Simulation summary

compound  space group  case  theory  remark  result
ordered ZrS₀.₅SeTe₀.₅  Cm  -0.5% uniaxial strain along [010]  LDA  -  DOS within ~0.2 eV of EF 0.117 states/eV per atom
SrNi₂In₃  P6/mmm  -  BLYP  -  DOS within ~0.2 eV of EF 0.757 states/eV per atom
Co₃Ga  Fm3̄m  -  AM05+SOC  doubtful: the run may have ended in a false, metastable or unconverged electronic or spin state  DOS within ~0.2 eV of EF 2.782 states/eV per atom; maximum spin magnetic moment on a single atom 0.791 μ_B; maximum on-site orbital magnetic moment (absolute value) 0.078 μ_B
Lu₂AsBi  R3̄m  -  GGA-PBEsol  -  DOS within ~0.2 eV of EF 0.195 states/eV per atom; average Fermi velocity 7.028 10⁵ m/s